First-principles data

Compound, Symmetry, Functional, Result
CsHTe, Amm2, HSE06 hybrid DFT, calculated band gap 1.25 eV
CoLiCl3, "P2_1/m, #11", r²SCAN+U+rVV10, energy of formation -1.40 eV per atom
Pt2Pd2Mg3, "C2/m, #12", r2SCAN meta-GGA, field gradient Vzz (Pd) -3.13 ×10²¹ V/m²; field gradient's asymmetry (Pd) 0.04; quadrupole coupling size (Pd) 50.0 MHz; highest NQR line (Pd) 15.0 MHz
Co3Y2Ge, "P6_3/mmc, #194", r2SCAN meta-GGA, energy of formation -0.33 eV per atom
Ta2TeSe2, "C2/m, #12", r²SCAN+rVV10, plasma frequency 1.70 eV; rms Fermi velocity 2.65 ×10⁵ m/s; resistivity times mean free path 47.4 ×10⁻¹⁶ Ω m²; lowest plasma frequency 1.31 eV; highest plasma frequency 2.08 eV; resistivity times mean free path along best axis 31.7 ×10⁻¹⁶ Ω m²
Pt2HfSr, "P4/mmm, #123", r2SCAN meta-GGA, energy of formation -1.00 eV per atom
Pd9Nb2Y, "I4/mmm, #139", r2SCAN meta-GGA, nearest neighbours (Nb–Pd) 2.72 Å; nearest neighbours (Pd–Pd) 2.76 Å; nearest neighbours (Y–Pd) 2.81 Å
C11H14ClNO, "P-1, #2", r²SCAN+rVV10, volume 8.9 Å³ per atom
InBeNaF4, "P2_1/m, #11", r²SCAN+rVV10, energy above hull 45 meV/atom; cohesive energy 4.50 eV/atom; density 3.71 g/cm³
Sn3Co, "P2_1/m, #11", r2SCAN meta-GGA, energy of formation 0.14 eV per atom
AgZn7, Fm-3m, r2SCAN meta-GGA, unscreened plasma energy of free electrons 9.48 eV; lowest plasmon 11.28 eV; plasmonic quality −ε1/ε2 at 633 nm 2.9; sunlight absorbed by an opaque piece 11 %; daylight through a 10 nm film 19 %; mean interband ε2 from 800 to 2500 nm 52
InNi2Ge, "P2_1/m, #11", r2SCAN meta-GGA, absorption of a small sphere in water (400 to 700 nm) 16 μm²/μm³; absorption of a small sphere in water (700 to 1350 nm) 5.5 μm²/μm³
VTaS, "P2_1/c, #14", r2SCAN meta-GGA, field gradient Vzz (Ta) 16.9 ×10²¹ V/m²; field gradient's asymmetry (Ta) 0.38; quadrupole coupling size (Ta) 1294 MHz; highest NQR line (Ta) 273 MHz; field gradient Vzz (V) 2.63 ×10²¹ V/m²; field gradient's asymmetry (V) 0.34
C16H14N4O5, "P-1, #2", r²SCAN+rVV10, mean Bader charge (C) 0.33 e; mean Bader charge (H) 0.31 e; mean Bader charge (O) -1.25 e; mean Bader charge (N) -0.82 e
CsCdCmSe3, "Cmcm, #63", r²SCAN+rVV10 shifted to the HSE06 gap, refractive index at long wavelengths 2.34; electronic permittivity 5.50; refractive index at 589 nm 2.50; birefringence at long wavelengths 0.129; birefringence at 589 nm 0.169; Abbe number 11
NpNa2SbTe4, "P2/m, #10", r²SCAN+rVV10, "sizes of spin moments (with spin-orbit coupling, Np) 3.69 μB"
Ca2SrAsN, "P4/mmm, #123", r2SCAN meta-GGA, hole mass (in the ab plane) 0.64 m_e; hole mass (along c) 0.17 m_e
PdCa8N4, "F-43m, #216", r²SCAN with spin–orbit coupling, r2SCAN gap with the coupling 0.17 eV
Ni3CoSi4, "Pm, #6", r2SCAN meta-GGA, nearest neighbours (Co–Si) 2.24 Å; nearest neighbours (Ni–Si) 2.25 Å
Cr3MgO9, "Cc, #9", HSE06 hybrid DFT, sizes of the largest moments within atomic spheres (Cr) 0.73 μB
Ca2AuGa3, Cm, r2SCAN meta-GGA, absorption of a small sphere in water (400 to 700 nm) 15 μm²/μm³; absorption of a small sphere in water (700 to 1350 nm) 5.0 μm²/μm³
SrInAlS4, Cmcm, r²SCAN+rVV10, volume 25.8 Å³ per atom
Ag2CaSiSe4, "I222, #23", r²SCAN+rVV10, shear modulus 12.4 GPa; Young's modulus 34.1 GPa; Poisson ratio 0.37; density 5.23 g/cm³; hydrostatic bulk modulus 41.0 GPa; universal anisotropy index 0.95
K3Bi2ScTe6, C2/m, r²SCAN shifted to the HSE06 gap with spin–orbit coupling, calculated onset above band gap 0.30 eV; onset of direct absorption at 10 per μm 1.70 eV; direct absorption at 589 nm 26 per μm; efficiency of an ideal solar cell 0.5 μm thick by direct absorption 22.6 %
Cr3Zn3O8, "R-3m, #166", r²SCAN+U, energy of formation -2.05 eV per atom
C13H12Br2N2Zn, "P-1, #2", r²SCAN+rVV10, energy above hull 185 meV/atom; cohesive energy 4.87 eV/atom; density 2.05 g/cm³
BiLa3O4Se3, "Amm2, #38", r²SCAN shifted to the HSE06 gap, refractive index at 589 nm (along a) 4.23; refractive index at 589 nm (along b) 2.58; refractive index at 589 nm (along c) 2.49
ZrTa2B4, Immm, r2SCAN meta-GGA, nearest neighbours (B–B) 1.86 Å; nearest neighbours (Ta–B) 2.40 Å; nearest neighbours (Zr–B) 2.49 Å
RbUS4, C2/c, r²SCAN+rVV10, mean electron mass 13.00 electron masses
Pd2CaGe, "Cmcm, #63", r2SCAN meta-GGA, shear modulus 30.3 GPa; Young's modulus 79.9 GPa; Poisson ratio 0.32; density 7.23 g/cm³; hydrostatic bulk modulus 72.5 GPa; universal anisotropy index 1.3
Pt2YSr, "Pmn2_1, #31", r2SCAN meta-GGA, unscreened plasma energy of free electrons 3.24 eV; least unscreened plasma energy over polarisations 3.04 eV; lowest plasmon 10.52 eV; sunlight absorbed by an opaque piece 50 %; daylight through a 10 nm film 31 %; width of hyperbolic range 0.00 eV
MoZrBaN4, "P2_1/m, #11", r2SCAN meta-GGA, distance to the next valence band 0.34 eV